1. 4H-SiC, lithium interstitial (Li_{i}), 4H phase, defects with charge +1, ignoring phonon scattering by free carriers, mean over crystal directions: r2SCAN + T-matrix and Boltzmann transport (remark: this method missed its lab check on dopants that give free carriers; the defect's scattering is probably a little low) threshold defect concentration (lowering the lattice thermal conductivity at 300 K by 10%) 4.5e+19 cm⁻³, threshold defect concentration (lowering the lattice thermal conductivity at 300 K by 50%) 9.6e+20 cm⁻³